HSEsol gives CaI2Cl4 [Imma] a net spin moment of 0.0 μB per atom. DFT-r2SCAN predicts that Zn2BeO3(110) [Cmc2_1, No. 36] has a surface energy σ of 1.3 J m-2. DFT-r2SCAN gives RuB [P-6m2] a computed E_g of 0.0 eV. DFT-r2SCAN gives Rb2TaSbO6 [Fm-3m, No. 225] a computed E_g^dir of 2.91 eV. r²SCAN+rVV10 predicts that CsAu2 [Immm, No. 71] has a volume per atom of 33 A^3/atom. DFT-r2SCAN gives BeAlAsTe(11-21) [P6_3mc, No. 186] (remark: may be polar) a surface energy σ of 0.8 J m-2. Boltzmann equation in r²SCAN+rVV10 predicts that Cu2In2Te3I2 [C2, No. 5] (temperature: 300) has an isotropically averaged lattice contribution to the thermal conductivity at 300 K (vdW-corrected r2SCAN) of 1.99 W/(m·K), a smallest eigenvalue of the κ_L tensor at 300 K (r2SCAN-BTE) of 1.74 W/(m·K), a κ_ph anisotropy ratio (max/min, 300 K, r2SCAN-BTE) of 1.34, a ⟨Γ/ω⟩ (phonon BTE, r2SCAN, 300 K) of 3.20 % and a wave-like tunneling fraction of the lattice thermal conductivity at 300 K from the Boltzmann transport equation with r2SCAN of 4.00 %. DFT-HSE06 gives LiCuH2 [P-4m2, No. 115] a computed E_g of 1.4 eV.